DFT results

crystal	symmetry	method	V/N [Å³ per atom]
Ti2PBi	P63/mmc	r2SCAN	18.8